Computed values

At the r²SCAN+U+rVV10 level, CuTlK₂Cl₅ in P4/mmm shows a nearest-neighbour Cu–Cl distance of 2.31 Å, a nearest-neighbour Tl–Cl distance of 2.92 Å and a nearest-neighbour K–Cl distance of 3.24 Å.